Calculations on PSeBr [R3m] with rev-vdW-DF2 yield a theoretical band-gap energy of 0.75 eV.
Calculations on SnGaCu [F-43m] with DFT (r2SCAN) yield an EPC constant λ of 0.534 and an electronic MFP λ<sub>e</sub> (T = 300 K) of 10.76 nm.
Calculations on Ta3Rh5 [Cmmm] with DFT (r2SCAN) yield a distance from rhodium to the furthest atom in its first coordination sphere of 2.885 Å.
With hybrid DFT (HSE06), we obtain for ZnAu<sub>3</sub> [P6<sub>3</sub>/mmc] a theoretical band-gap energy of 0.00 eV.
Calculations on CoMnEuP<sub>2</sub> [I-4m2] with DFT-PBEsol yield an E<sub>f</sub> of -1.03 eV atom⁻¹.
With optB88-vdW, we obtain for Sr<sub>4</sub>N<sub>2</sub>HBr [R-3m] an incompressibility of 45 GPa.
With DFT-PBEsol, we obtain for AuPt<sub>5</sub> [P4/mmm] (under biaxial strain of -1.2% in the (001) plane) a density of states N(E) averaged over approximately E<sub>F</sub> ± 0.2 eV of 1.442 states/eV per atom and an average in-plane normal stress (+ tensile, − compressive) of -2.777 GPa.
With hybrid DFT (HSE06), we obtain for Ta<sub>2</sub>PbBa<sub>3</sub>O<sub>9</sub> [P-3m1] a minimum optical phonon frequency ω<sub>min</sub> at the Γ point (imaginary modes negative) of -100.5 cm⁻¹.
With PET-OMat-S (machine-learned potential), we obtain for Sn<sub>2</sub>ZnZr [P4/mmm] an incompressibility of 76 GPa.
Calculations on NbTiHf<sub>2</sub>Ge<sub>2</sub> [P-4m2] with DFT (r2SCAN) yield an out-of-plane (c-axis) ρλ product of 19.87 10⁻¹⁶ Ω m².
Calculations on Sn<sub>2</sub>OFI [Cmme] with DFT-PBEsol yield a theoretical band-gap energy of 1.25 eV.
With LDA (VWN), we obtain for AuSn [Cmcm] a theoretical band-gap energy of 0.00 eV. Experimentally, AuSn (B8_1, P63/mmc) has a band gap of 0 eV (a metal, no gap).